{"compound": "orthorhombic ordered W₀.₅Mo₀.₅Co", "space_group": "Cmmm", "method": "r²SCAN", "resistivity at 300 K [μΩ cm]": 7.0}